GGA-PBE gives elpasolite Cs2LiLaCl6 (Fm-3m) a formation energy of -2.2 eV/atom.
MACE-MPA-0 (machine-learned potential) gives K3Sr (Pm-3m) a bulk modulus of 4 GPa.